Computed values

reaction Ru(cymene)* → Ru(cyclo[C(CH(CH3)2)CHCHC(CH2)CHCH])* + H* on Ru(0001), cymene: p-cymene by harmonic transition-state theory on rev-vdW-DF2 (remark: this method missed its lab check on barriers) → log10 of the forward rate constant in s⁻¹ at 200 °C 5.1, log10 of the forward rate constant in s⁻¹ at 300 °C 6.4, log10 of the forward rate constant in s⁻¹ at 400 °C 7.4, lg(k_rev/s⁻¹) at 300 °C, site-normalised, unit coverages 1.2
surface reaction SiH3Cl_ads → SiH3_ads + Cl_ads on NiSi(010) terminated by both Ni and Si atoms (axis convention b < a < c) by harmonic transition-state theory on RPBE//rev-vdW-DF2 → log10 of the forward rate constant in s⁻¹ at 200 °C 8.8, log10 of the forward rate constant in s⁻¹ at 300 °C 9.4, log10 of the forward rate constant in s⁻¹ at 400 °C 9.9, log10 of the reactive sticking probability at 300 °C -5.5
conversion of CH* + O* to OH* + C* on the Ir(211) slab by harmonic transition-state theory on RPBE//rev-vdW-DF2 → log10 of the forward rate coefficient in s⁻¹ per surface site at 200 °C, for unit coverages of the reactants -2.4, log10 of the forward rate coefficient in s⁻¹ per surface site at 300 °C, for unit coverages of the reactants 0.3, log10 of the forward rate coefficient in s⁻¹ per surface site at 400 °C, for unit coverages of the reactants 2.1, lg(k_rev/s⁻¹) at 300 °C, site-normalised, unit coverages 3.7
BHF(ads) → BF(ads) + H(ads) on the Rh(211) surface by harmonic transition-state theory on rev-vdW-DF2 (remark: this method missed its lab check on barriers; the saddle is mainly another motion than the bond's breaking) → log10 of the forward rate constant in s⁻¹ at 200 °C 12.5, log10 of the forward rate constant in s⁻¹ at 300 °C 12.5, log10 of the forward rate constant in s⁻¹ at 400 °C 12.6, lg(k_rev/s⁻¹) at 300 °C, site-normalised, unit coverages -0.3
fragmentation CH3OH(a) → CH3(a) + OH(a) on (10-11)-oriented ε-TaN with nitrogen termination by harmonic transition-state theory on rev-vdW-DF2 (remark: this method missed its lab check on barriers) → log10 of the forward rate constant in s⁻¹ at 200 °C 3.3, log10 of the forward rate constant in s⁻¹ at 300 °C 5.0, log10 of the forward rate constant in s⁻¹ at 400 °C 6.2, lg(k_rev/s⁻¹) at 300 °C, site-normalised, unit coverages -14.4, log10 of the reactive sticking probability at 300 °C 0.0
N2(a) → 2 N(a), RhAl(110), Al/Rh termination by harmonic transition-state theory on rev-vdW-DF2 (remark: this method missed its lab check on barriers; a much lower path may exist) → log10 of the forward rate constant in s⁻¹ at 200 °C -21.0, log10 of the forward rate constant in s⁻¹ at 300 °C -15.3, log10 of the forward rate constant in s⁻¹ at 400 °C -11.3, lg(k_rev/s⁻¹) at 300 °C, site-normalised, unit coverages -8.9, log10 of the reactive sticking probability at 300 °C -26.1
reaction NiCp2* → Ni(cyclo[CCHCHCHCH])(Cp)* + H* on Ni-terminated δ-Ni2Si(100) (axes b < a < c) by harmonic transition-state theory on optB88-vdW//rev-vdW-DF2 (remark: the same calculation in rev-vdW-DF2 missed its lab check on barriers) → log10 of the forward rate constant in s⁻¹ at 200 °C 3.5, log10 of the forward rate constant in s⁻¹ at 300 °C 5.2, log10 of the forward rate constant in s⁻¹ at 400 °C 6.4, lg(k_rev/s⁻¹) at 300 °C, site-normalised, unit coverages -13.8, log10 of the reactive sticking probability at 300 °C 0.0
reaction Rh(C2H4)2(Cp)* + H* → Rh(C2H4)2* + CpH* on Si-terminated MnP-type RhSi(011) (axes b < a < c) by harmonic transition-state theory on RPBE//rev-vdW-DF2 (remark: DFT didn't follow the whole path) → log10 of the forward rate coefficient in s⁻¹ per surface site at 200 °C, for unit coverages of the reactants 1.7, log10 of the forward rate coefficient in s⁻¹ per surface site at 300 °C, for unit coverages of the reactants 3.8, log10 of the forward rate coefficient in s⁻¹ per surface site at 400 °C, for unit coverages of the reactants 5.4, lg(k_rev/s⁻¹) at 300 °C, site-normalised, unit coverages -8.2
elementary step CH3CC* + O* → CH2CC* + OH* on Mo(321) by harmonic transition-state theory on r²SCAN+rVV10//rev-vdW-DF2 (remark: the same calculation in rev-vdW-DF2 missed its lab check on barriers) → log10 of the forward rate coefficient in s⁻¹ per surface site at 200 °C, for unit coverages of the reactants -2.8, log10 of the forward rate coefficient in s⁻¹ per surface site at 300 °C, for unit coverages of the reactants -0.1, log10 of the forward rate coefficient in s⁻¹ per surface site at 400 °C, for unit coverages of the reactants 1.8, lg(k_rev/s⁻¹) at 300 °C, site-normalised, unit coverages 4.2
the reaction Ir(acac)3* + H* → Ir(acac)2* + Hacac* on Si-terminated IrSi(011) (axes b < a < c), Hacac: acetylacetone (enol), acac: acetylacetonate by harmonic transition-state theory on RPBE//rev-vdW-DF2 (remark: only an estimate, as no saddle converged) → log10 of the forward rate coefficient in s⁻¹ per surface site at 200 °C, for unit coverages of the reactants -6.1, log10 of the forward rate coefficient in s⁻¹ per surface site at 300 °C, for unit coverages of the reactants -2.6, log10 of the forward rate coefficient in s⁻¹ per surface site at 400 °C, for unit coverages of the reactants -0.1, lg(k_rev/s⁻¹) at 300 °C, site-normalised, unit coverages -24.2
reaction Co(iPr-amd)* → Co(CH3CH(CH2)NC(CH3)NCH(CH3)CH3)* + H* on Co(0001), iPr-amd: N,N'-diisopropylacetamidinate by harmonic transition-state theory on optB88-vdW//rev-vdW-DF2 (remark: the same calculation in rev-vdW-DF2 missed its lab check on barriers) → log10 of the forward rate constant in s⁻¹ at 200 °C 4.1, log10 of the forward rate constant in s⁻¹ at 300 °C 5.7, log10 of the forward rate constant in s⁻¹ at 400 °C 6.8, lg(k_rev/s⁻¹) at 300 °C, site-normalised, unit coverages 5.5
RuO3(OH)(a) → RuO3(a) + OH(a) on the (110) face of CsCl-prototype RuSi terminated by both Ru and Si by harmonic transition-state theory on RPBE//rev-vdW-DF2 (remark: the surface itself rearranges; only an estimate, as no saddle converged; a reactant or product has no intact minimum) → log10 of the forward rate constant in s⁻¹ at 200 °C 4.1, log10 of the forward rate constant in s⁻¹ at 300 °C 5.7, log10 of the forward rate constant in s⁻¹ at 400 °C 6.8
scission of CH3CHCH2* into CH3CHCH* and H* on the (011) face of PtSi terminated by Si (axes b < a < c) by harmonic transition-state theory on r²SCAN+rVV10//rev-vdW-DF2 (remark: the same calculation in rev-vdW-DF2 missed its lab check on barriers) → log10 of the forward rate constant in s⁻¹ at 200 °C -3.9, log10 of the forward rate constant in s⁻¹ at 300 °C -0.9, log10 of the forward rate constant in s⁻¹ at 400 °C 1.2, lg(k_rev/s⁻¹) at 300 °C, site-normalised, unit coverages -1.2, log10 of the reactive sticking probability at 300 °C -1.4
the reaction CH2CH* → CH2* + CH* on Al-terminated γ-TiAl(110) by harmonic transition-state theory on optB88-vdW//rev-vdW-DF2 (remark: the same calculation in rev-vdW-DF2 missed its lab check on barriers) → log10 of the forward rate constant in s⁻¹ at 200 °C 4.8, log10 of the forward rate constant in s⁻¹ at 300 °C 6.3, log10 of the forward rate constant in s⁻¹ at 400 °C 7.4, lg(k_rev/s⁻¹) at 300 °C, site-normalised, unit coverages -1.1
decomposition of the WBr adsorbate to W and Br adatoms on silicon-terminated tetragonal WSi2(112) by harmonic transition-state theory on rev-vdW-DF2 (remark: this method missed its lab check on barriers) → log10 of the forward rate constant in s⁻¹ at 200 °C -0.3, log10 of the forward rate constant in s⁻¹ at 300 °C 1.9, log10 of the forward rate constant in s⁻¹ at 400 °C 3.5, lg(k_rev/s⁻¹) at 300 °C, site-normalised, unit coverages 10.6
elementary step Mo(PF3)2* + * → Mo(PF3)* + PF3* on tetragonal MoSi2(112) with Si termination by harmonic transition-state theory on optB88-vdW//rev-vdW-DF2 (remark: the same calculation in rev-vdW-DF2 missed its lab check on barriers) → log10 of the forward rate constant in s⁻¹ at 200 °C -0.8, log10 of the forward rate constant in s⁻¹ at 300 °C 1.7, log10 of the forward rate constant in s⁻¹ at 400 °C 3.5, lg(k_rev/s⁻¹) at 300 °C, site-normalised, unit coverages 13.1
SiFN(CH3)2* dissociation to N(CH3)2* + SiF* on NiSi2(111)-Si by harmonic transition-state theory on optB88-vdW//rev-vdW-DF2 (remark: the same calculation in rev-vdW-DF2 missed its lab check on barriers) → log10 of the forward rate constant in s⁻¹ at 200 °C 9.0, log10 of the forward rate constant in s⁻¹ at 300 °C 9.9, log10 of the forward rate constant in s⁻¹ at 400 °C 10.5, lg(k_rev/s⁻¹) at 300 °C, site-normalised, unit coverages 10.7
the reaction Zr(N(CH3)2)4* + H* → Zr(N(CH3)2)3* + HN(CH3)2* on Si-terminated ZrSi2(021) (axes c < a < b) by harmonic transition-state theory on optB88-vdW//rev-vdW-DF2 (remark: the same calculation in rev-vdW-DF2 missed its lab check on barriers; the saddle is only one stage's, and another may be higher; a much lower path may exist; DFT didn't follow the whole path) → log10 of the forward rate coefficient in s⁻¹ per surface site at 200 °C, for unit coverages of the reactants 0.2, log10 of the forward rate coefficient in s⁻¹ per surface site at 300 °C, for unit coverages of the reactants 2.7, log10 of the forward rate coefficient in s⁻¹ per surface site at 400 °C, for unit coverages of the reactants 4.4, lg(k_rev/s⁻¹) at 300 °C, site-normalised, unit coverages 3.1
Cu(CF3C(O)CC(CF3)O)* → Cu* + CF3C(O)CC(CF3)O* on Cu(111) by harmonic transition-state theory on rev-vdW-DF2 (remark: this method missed its lab check on barriers) → log10 of the forward rate constant in s⁻¹ at 200 °C 10.4, log10 of the forward rate constant in s⁻¹ at 300 °C 10.7, log10 of the forward rate constant in s⁻¹ at 400 °C 11.0, lg(k_rev/s⁻¹) at 300 °C, site-normalised, unit coverages 12.3
the reaction Al(CH2CHCH2)Cl* → AlCl* + CH2CHCH2* on Al/Ir-terminated IrAl(110) by harmonic transition-state theory on optB88-vdW//rev-vdW-DF2 (remark: the same calculation in rev-vdW-DF2 missed its lab check on barriers) → log10 of the forward rate constant in s⁻¹ at 200 °C 8.9, log10 of the forward rate constant in s⁻¹ at 300 °C 9.5, log10 of the forward rate constant in s⁻¹ at 400 °C 10.0, lg(k_rev/s⁻¹) at 300 °C, site-normalised, unit coverages 6.1
H-elimination step cyclo[CH(SiH3)CHCHCHCH]* → cyclo[CH(SiH2)CHCHCHCH]* + H* on a CoSi(100) slab with Co/Si termination by harmonic transition-state theory on optB88-vdW//rev-vdW-DF2 (remark: the same calculation in rev-vdW-DF2 missed its lab check on barriers; the barrier may be too low, as DFT didn't follow the whole path; it probably has a faster way to split) → log10 of the forward rate constant in s⁻¹ at 200 °C 11.9, log10 of the forward rate constant in s⁻¹ at 300 °C 12.1, log10 of the forward rate constant in s⁻¹ at 400 °C 12.4, lg(k_rev/s⁻¹) at 300 °C, site-normalised, unit coverages 9.0, log10 of the reactive sticking probability at 300 °C 0.0
reaction CH4* → CH3* + H* on Al-terminated θ-CuAl2(001) precovered with 4.1 CH3 per nm², A = 1.46 nm² by harmonic transition-state theory on r²SCAN+rVV10//rev-vdW-DF2 (remark: the same calculation in rev-vdW-DF2 missed its lab check on clean surfaces' barriers; the surface itself rearranges) → log10 of the forward rate constant in s⁻¹ at 200 °C -6.1, log10 of the forward rate constant in s⁻¹ at 300 °C -3.3, log10 of the forward rate constant in s⁻¹ at 400 °C -1.2, lg(k_rev/s⁻¹) at 300 °C, site-normalised, unit coverages -0.2, log10 of the probability of reaction per impinging gas molecule at 300 °C, provided the layer does not block it -11.9
Al(CH3CH(CH3)O)(C2H5)* decomposition to Al(CH3CH(CH3)O)* and C2H5* on aluminum-terminated Al3Ti(110) by harmonic transition-state theory on rev-vdW-DF2 (remark: this method missed its lab check on barriers) → log10 of the forward rate constant in s⁻¹ at 200 °C 3.9, log10 of the forward rate constant in s⁻¹ at 300 °C 5.5, log10 of the forward rate constant in s⁻¹ at 400 °C 6.7, lg(k_rev/s⁻¹) at 300 °C, site-normalised, unit coverages 12.5
SiBr3I(a) → SiBr2I(a) + Br(a) on the Si-terminated (111) face of TiSi2, Strukturbericht C54 by harmonic transition-state theory on r²SCAN+rVV10//rev-vdW-DF2 (remark: the same calculation in rev-vdW-DF2 missed its lab check on barriers) → log10 of the forward rate constant in s⁻¹ at 200 °C 8.1, log10 of the forward rate constant in s⁻¹ at 300 °C 8.9, log10 of the forward rate constant in s⁻¹ at 400 °C 9.4, lg(k_rev/s⁻¹) at 300 °C, site-normalised, unit coverages -0.8, log10 of the reactive sticking probability at 300 °C -4.2